At the r²SCAN level, rhombohedral NiAu6 (space group R-3m) (remark: doubtful) shows a volume of 16.7 Å^3/atom.
According to r²SCAN, orthorhombic CsScTe2 (space group Ama2) has a volume of 50.3 Å^3/atom.
At the PBEsol level, orthorhombic Ti3Ag3Au (space group Cmcm) (ordered, space group Cmcm, 56% unlike pairs) shows a volume of 16.4 Å^3/atom.
According to HSE06+D3, orthorhombic C2HgN2O2 (space group Cmce) has a volume of 16.1 Å^3/atom.